Calculations on the (110) surface of C16 Zr2Ni in I4/mcm (ending in Zr over 2 Ni) with DFT (r2SCAN) yield a workfunction of 3.53 eV.
Calculations on a Sr dopant on an Ag site in maricite-type AgMgVO4 with hybrid DFT (HSE06) yield a (1+/0) donor level above the valence band of 2.49 eV and a (1+/0) donor level below the conduction band of 1.32 eV.